DFT results

AgAlHg2Te4 (I-4), (102) face; DFT (r2SCAN); surface energy 0.24 J/m2
HfN2Zn (P3m1); hybrid DFT (HSE06); calculated least direct gap 3.69 eV; calculated band gap with spin-orbit coupling 3.31 eV; density 9.33 g/cm³; energy above competing phases -45 meV/atom
Ni3Sn (Pmmn); anisotropic Eliashberg theory in r2SCAN; superconducting temperature by anisotropic Eliashberg theory in r2SCAN 0.0 K
AlGa3U2 (P6_3/mmc); r2SCAN, for the best-conducting or the mean polarisation (remark: above a zero of ε1 at 0.32 eV that is too damped to count); energy of the lowest plasmon for the best-conducting or the mean polarisation 14.83 eV
FeRh3 (P6_3/mmc); DFT (r2SCAN); largest atomic moment 3.36 μB; magnetisation 0.00 T; size of the spin polarisation at Fermi level 0.00 %; lead of parallel spins over the best other order -73 meV per magnetic atom
NiO4Te (P2_1/c); DFT (r2SCAN); largest atomic moment 1.64 μB; magnetisation 0.00 T; lead of parallel spins over the best other order -31 meV per magnetic atom
AlB3Sc (Cmcm); DFT (r2SCAN); shear modulus 186 GPa; Young's modulus 421 GPa
B6Ir9Y2 (P6/mmm); DFT (r2SCAN); volume 13.8 Å³/atom
PoSr (Fm-3m); hybrid DFT (HSE06); formation energy -1.72 eV/atom
BiO6VZn2 (P-1); DFT (r2SCAN); density 6.22 g/cm³; energy above competing phases 3 meV/atom; cohesive energy 4.62 eV/atom
Al3CTa5 (P6_3/mcm); r2SCAN, from the Fermi surface; mean plasma frequency 2.89 eV
CaCd2Te3 (Cc); ensemble Monte Carlo (on r2SCAN's valleys corrected by HSE06); mean velocity of electrons over their first 50 nm at 100 kV/cm 2.32 10⁷ cm/s; drift velocity of electrons at 100 kV/cm 0.62 10⁷ cm/s